First-principles data

Sc6Al2O [Fm-3m] (face: (1 1 1)) was studied in DFT (r2SCAN), where its E_surf of the energetically most favourable (111) termination equals 1.23 J/m2 and its (111) work function for the energetically most favorable termination equals 3.80 eV.

CaPo [Fm-3m] was studied in r2SCAN+rVV10, where its E_surf of the energetically most favourable (111) termination equals 0.914 J/m2.

cubic spinel ZnIn2O4 (face: (1 1 1)) was studied in DFT (r2SCAN), where its E_surf of the energetically most favourable (111) termination equals 1.39 J/m2.

ScZr2In [P4/mmm] (face: (1 1 1)) was studied in DFT (r2SCAN), where its E_surf of the energetically most favourable (111) termination equals 1.29 J/m2 and its (111) work function for the energetically most favorable termination equals 3.91 eV.